First-principles data

An O atom (neighbours Zn at 1.97 Å (which has 4 O), Zn at 2.13 Å (5 O), In at 2.18 Å (6 O), In at 2.21 Å (5 O)) in a-InGaZnO4 obtained at a quenching rate of 3 K ps⁻¹ (defect-free, quenched sample 8, 1 eV broadening, energy scale calibrated to ZnO's measured peak) was studied in LAK with a full core hole on r2SCAN geometries (remark: such values missed their lab check; a learned potential made the glass), where its onset of the O K-edge absorption (where the cross-section reaches 0.25 Mb) equals 531.81 eV, its centroid of the O K-edge absorption (over 528 to 548 eV) equals 538.29 eV, its peak energy of the O K-edge absorption (1st of 3 peaks) equals 533.1 eV, its peak energy of the O K-edge absorption (2nd of 3 peaks) equals 539.8 eV and its peak energy of the O K-edge absorption (3rd of 3 peaks) equals 545.1 eV.

Within RPBE//r2SCAN+rVV10, the ligand transfer F* + Al(C2H5)3 → C2H5* + AlF(C2H5)2, which hands C2H5 to a top Al atom (originally bonded to 5 F) on 5-coordinate surface site on α-AlF3(01-12) (1.92 nm² cell) (remark: not checked against measurements) is found to have an energy of the most strongly bound state found (relative to the separated reactants) of -0.64 eV.

the product complex of the gas-phase protolysis Ir(cod)Cp + N2H4 → Ir(NH2NH)(cod) + CpH (singlet; cod: 1,5-cyclooctadiene) was studied in ωB97M-V//ωB97X-D3(BJ) (remark: not checked against measurements), where its enthalpy at 298 K relative to the separated reactants equals 81.7 kJ/mol.

Within harmonic transition-state theory on RPBE//rev-vdW-DF2, the reaction HfCp(NH)Cl* → HfCpCl* + NH* on Hf/N-terminated HfN(100) is found to have a log10 of the forward rate constant in s⁻¹ (200 °C) of -9.5, a log10 of the forward rate constant in s⁻¹ (300 °C) of -5.5, a log10 of the forward rate constant in s⁻¹ (400 °C) of -2.7 and a log10 of the backward rate constant in s⁻¹ (300 °C, per site at unit coverages) of 6.2.

silicon on the hafnium site near the interface of o-Hf0.5Zr0.5O2(100) on a-SiO2 (6.3 Å into the orthorhombic Hf0.5Zr0.5O2 from interface 1, at a site bonded to 7 O) was studied in DFT-HSE06 (remark: one site in one model), where its net spin moment (charge state -1) equals 1 μB, its length of the Si atom's shortest bond, to O (charge state -1) equals 1.666 Å, its intrinsic atomic orbital (IAO) charge of the Si atom (charge state -1) equals 1.26 e and its largest Hirshfeld spin of one atom, on Si (charge state -1) equals 0.55 μB.

*(CH3)3CNH2 → *CH3C(CH2)(CH3)NH2 + *H on Ru(0001) predosed with fluorine to 11.8 atoms nm⁻² (1.02 nm² cell) was studied in harmonic transition-state theory on optB88-vdW//rev-vdW-DF2 (remark: the same calculation in rev-vdW-DF2 missed its lab check on clean surfaces' barriers; the barrier may be too high, as the path starts above the reactants' lowest state; any barrier to entering the layer is left out; may be too fast, as any rise to the separated fragments isn't counted), where its log10 of the reaction probability per collision from the gas (300 °C, if the layer doesn't block it) equals -1.3.

Within HISS, a vacant As site near the interface of Al2O3 with As-terminated GaAs(001) (6.5 Å into the GaAs from interface 1, the upper As-terminated (001) face of GaAs against Al2O3, at a site bonded to 4 Ga) (remark: one site in one model; the defect moves or rebonds away from this site; not converged with the cell's size; the same calculation in HSE06 missed its lab check) is found to have a transition level above valence band of GaAs (-1/-3) of 0.96 eV.

Within PW6B95-D3(BJ)//ωB97X-D3(BJ), the reactant complex of the gas-phase abstraction ScCp2Cl + SiCl3 → ScCp2 + SiCl4 (doublet) (remark: not checked against measurements) is found to have an enthalpy at 298 K relative to the separated reactants of -64.5 kJ/mol.